First-principles data

Calculations on a surface O atom (bonded to Si, and to Si of the adsorbate; 0.8 Å below the adsorbate-free surface's top heavy atom) beside reacted SiH2I2 (split into HI2Si (on O) and H (on Si)) on dried amorphous SiO2, with strained, exposed Si and 1.4 free OH per nm² (coverage 0.69 per nm²) with r2SCAN on r2SCAN+rVV10 geometries (remark: one small patch, and a learned potential made the glass; the surface is metastable, as it has a lower form; other products may be lower) yield a Q_Bader of O (ground state) of -1.62 e and a Q_Bader of O (final state, incl. core-hole charge) of -0.93 e.